Simulation summary

At the DFT-r2SCAN level, Sc2SbAs (space group P63/mmc) shows a computed VBM–CBM gap of 0.00 eV.
At the r²SCAN+rVV10 level, a (10-12)-oriented surface of hexagonal FrHgSb (space group #194) shows a specific surface energy of 0.44 J/m2.
At the r²SCAN+U level, monoclinic Cu5O4 (space group #10) shows a largest site-resolved magnetic moment of 0.62 μ_B, a μ_0M of 0.00 T and a min(E_non-FM) − E_FM of -39 meV per magnetic atom.
According to r²SCAN+U+rVV10, Co2Mo2Te2O13 (space group P1) has a volume per atom of 15.6 Å³/atom.
According to r²SCAN+rVV10, Al5As4P (space group C2) has a formation energy from the elements of -0.63 eV per atom.
According to DFT-r2SCAN, monoclinic Ba4IrO7 (space group #5) has a volume per atom of 17.1 Å³/atom.
At the DFT-r2SCAN level, a (130)-oriented surface of orthorhombic Ba3Mg2In3 (space group #63) shows a specific surface energy of 0.53 J/m2.
At the DFT-r2SCAN level, orthorhombic Mn2Pd (space group #71) shows a largest site-resolved magnetic moment of 3.96 μ_B, a μ_0M of 0.00 T, a magnitude of the spin polarization at the Fermi level of 0.00 % and a min(E_non-FM) − E_FM of -284 meV per magnetic atom.
At the r²SCAN+rVV10 level, triclinic LaNbS4 (space group #2) shows a density ρ of 4.61 g/cm³, an energy above the convex hull of competing phases of 62 meV per atom, a cohesive energy of the solid of 5.53 eV per atom and a DOS(E_F) of 0.30 per eV per atom.
According to DFT-r2SCAN, monoclinic BaLaSbO5 (space group #4) has a computed VBM–CBM gap of 4.16 eV.
At the PET-MAD, harmonic, on a structure that the potential relaxed and DFT didn't level, triclinic In2TaO5 (space group #2) shows a MLIP-predicted lowest ω_opt(Γ) (< 0 if imaginary) of 25 cm⁻¹, a highest Γ-point phonon frequency without LO-TO splitting (machine-learning potential) of 794 cm⁻¹, a lowest vibrational wavenumber among modes that double the unit cell (machine-learned force field, negative when imaginary) of 11 cm⁻¹, a largest imaginary phonon frequency from a machine-learning potential (given as negative, 0 if none) of 0 cm⁻¹, a highest phonon wavenumber calculated with a machine-learning force field of 817 cm⁻¹ and a first moment of the normalised phonon DOS from a machine-learned potential of 338 cm⁻¹.
According to r²SCAN+rVV10, chalcopyrite-type LiPN2 has a formation energy from the elements of -1.01 eV per atom.